CdZn2S3 (space group Cm, #8), point defect In_Cd (site 2 of 2), 1 in 6 / r²SCAN / ΔE_sub: 1.32 eV
BaMgF4 (space group Cmcm), Cu substituting for Mg, 1 in 4 / GGA-PBEsol / net spin magnetic moment per cell: 1 μB / largest atomic spin magnetic moment: 0.730 μB